formula  space group  system  method  remark  average volume per atom [A^3/atom]
triclinic AgCdSbS4  No. 1  -  r2SCAN meta-GGA  -  26
tetragonal Co2Cu2Al3  No. 107  -  HSE06 hybrid DFT  doubtful  13
cubic CoPt7  No. 225  +1% biaxial strain parallel to (001)  SevenNet-0 (machine-learned potential)  -  15
tetragonal K5CoSeO2  No. 123  -  DFT (PBEsol)  -  27
tetragonal CSe2  No. 136  under 6 GPa pressure  r2SCAN+D3(BJ)  -  22
Pd2FeCo  Imm2  -  r2SCAN meta-GGA  doubtful: it relaxed to a cell whose proportions differ from the given one's by over 8%  14
tetragonal Ta2Ir5RuC4  No. 139  -  HISS  -  11
rhombohedral CuCrTe2  No. 166  -  DFT (PBEsol)  -  26
hexagonal SrCu  No. 194  -  PET-OMAD-S (machine-learned potential)  -  30
tetragonal CoNi  No. 129  -  EAM (force field)  -  12
tetragonal Al2GeSe  No. 122  under 4 GPa pressure  PET-OMAD-S (machine-learned potential)  -  22
monoclinic Hf2Pd3Au4  No. 12  +2.4% strain applied along the [010] axis  PET-MAD-S 1.6 (machine-learned potential)  -  17
monoclinic Ta6W  No. 12  -  DFT (PBEsol)  -  17
PbRuO3  Pnma  at 8 GPa  DFT (PBEsol)  -  12
tetragonal MgZr2ScRu2  No. 123  -  PET-OMAD-S (machine-learned potential)  -  18
WTlCl6  F-43m  -  PET-MAD-S 1.6 (machine-learned potential)  -  29